{"compound": "TlBa2PuF8", "space_group": "I-4m2, No. 119", "method": "r2SCAN", "mean atomic volume [Å3/atom]": 19}
{"compound": "RbCdRuCl6", "space_group": "C2, No. 5", "method": "r2SCAN+rVV10", "effective DOS Nv (T = 300 K) [per cm³]": 5.6e+20, "splitting between the top valence band and the next same-spin band [eV]": 0.01, "energy separation between the spin-up and spin-down valence-band maxima [eV]": 0.35}
{"compound": "VO(SeO3)·H2O", "space_group": "P-1", "method": "r2SCAN+U+rVV10", "remark": "Some of its fitted couplings may be false, so none of these values can be relied on", "site-averaged V spin moment (incl. induced contributions) [μ_B]": 1}
{"compound": "VWCr2", "space_group": "F-43m, No. 216", "method": "r2SCAN", "real part of the dielectric function at 633 nm": 4.5, "absorptive part ε2 of the complex permittivity for 633 nm light": 31}
{"compound": "TaMo", "space_group": "P21/m, No. 11", "method": "r2SCAN", "ΔHf [eV atom⁻¹]": -0.2}
{"compound": "CsMnUTe3", "space_group": "Cmcm, No. 63", "method": "r2SCAN+rVV10", "local magnetic moment on Mn [μ_B]": 4.25, "local magnetic moment on U [μ_B]": -2.59}
{"compound": "Li2PbThS4", "space_group": "P2/m, No. 10", "method": "r2SCAN + SOC", "valence-band spin splitting [meV]": 0.00, "valence-band spin-splitting constant [eV Å]": 0.00, "CB spin splitting [meV]": 0.00, "conduction band spin splitting parameter αc [eV Å]": 0.00}
{"compound": "Ca3MgBr2Cl6", "space_group": "C2/m, No. 12", "method": "r2SCAN+rVV10", "computed band gap Eg [eV]": 5.1}
{"compound": "ScSbTe", "space_group": "I4/mmm", "method": "r2SCAN+rVV10", "ε2 at 0.5 eV excluding the intraband (Drude) term": 26, "ε2 at 0.75 eV excluding the intraband (Drude) term": 10, "ε2 at 1 eV excluding the intraband (Drude) term": 17, "ε2 at 1.25 eV excluding the intraband (Drude) term": 13, "ε2 at 1.5 eV excluding the intraband (Drude) term": 19, "ε2 at 2 eV excluding the intraband (Drude) term": 16}
{"compound": "CuGa2O(SeO3)3", "space_group": "Pmna", "method": "r2SCAN+U", "average Bader volume of Cu [Å^3]": 9.7, "average Bader volume of Ga [Å^3]": 7.4, "average Bader volume of Se [Å^3]": 15.3, "average Bader volume of O [Å^3]": 14.0}
{"compound": "C7H12O2", "space_group": "P21, No. 4", "method": "r2SCAN+rVV10", "bulk/shear modulus ratio": 1.95, "vl [km/s]": 3.94, "transverse elastic wave velocity vt [km/s]": 2.18, "average elastic wave velocity vm [km/s]": 2.42, "θD [K]": 360, "minimum lattice contribution to the thermal conductivity [W m⁻¹ K⁻¹]": 1.1}
{"compound": "C7H7NO5", "space_group": "P21/c", "method": "r2SCAN+rVV10", "ΔHf [eV atom⁻¹]": -0.5}
{"compound": "Sr6In5Ga", "space_group": "Cmmm, No. 65", "method": "r2SCAN", "average Bader charge of Sr [e]": 1.28, "average Bader charge of In [e]": -1.26, "average Bader charge of Ga [e]": -1.33}
{"compound": "Rb3YU2Se6", "space_group": "C2/m, No. 12", "method": "r2SCAN+rVV10 shifted to the HSE06 gap", "refractive index at 589 nm for light polarized at 35° to b": 2.08, "RI at 589 nm (vibration direction 36° from a)": 2.25, "principal index of refraction at λ = 589 nm with vibration direction 29° from c": 2.22}
{"compound": "Y3Pd2Zn3", "space_group": "P-62m, No. 189", "method": "r2SCAN", "distance between the nearest palladium and zinc atoms [angstrom]": 2.82, "distance between the nearest yttrium and palladium atoms [angstrom]": 2.89}
{"compound": "C12H9Cl2NO4", "space_group": "P-1, No. 2", "method": "r2SCAN+rVV10", "EFG Vzz (N) [×10²¹ V/m²]": 2.30, "EFG asymmetry parameter η at the N site": 0.35, "magnitude of e²qQ/h at the N site [MHz]": 1.13, "highest N NQR frequency [MHz]": 0.951}